We ran spin-polarised G0W0 from HSE06 on NbFeTe3 [P21/m] (start: HSE06) and found that its E(lowest unoccupied d) − E_CBM (G₀W₀/HSE06) is 0.00 eV. We ran spin-polarised G0W0 from HSE06 on SnVO4 [Cmmm] (start: HSE06) and found that its E(lowest unoccupied d) − E_CBM (G₀W₀/HSE06) is 0.00 eV.